DFT results

Task: estimate the HSE06@PBE result for γ-triphosphorus pentanitride [Imm2] (at 4 GPa).
Answer: computed band gap 4.17 eV
In experiments on P3N5 (amorphous), the optical gap is 5.1 eV (film, approximate value).

Task: estimate the rSCAN result for ScTaV2Re2 [Imm2] (at 12 GPa).
Answer: computed band gap 0.00 eV

Q: What does HSE06@PBE give for tetragonal ordered Mg0.2Cd0.8O [I-4]?
A: The computed band gap is 1.56 eV.

Q: What does HSE06 give for Ge3Si [P-6m2] (+2% uniaxial strain along [0001], other dimensions held)?
A: The computed band gap is 0.63 eV.